[DFT (r2SCAN)] C15 ZrW₂, (110) surface: specific surface energy = 3.2 J/m²
[DFT (r2SCAN)] cubic La₄Ir₆O₁₉ [#197], (100) surface: specific surface energy = 1.5 J/m²
[DFT (r2SCAN)] Mg2Ge3O8 [C2/m], (111) surface: specific surface energy = 1.0 J/m²
[r2SCAN+rVV10] cubic Ba₆ZrS₈ [#225], (210) surface: specific surface energy = 0.7 J/m²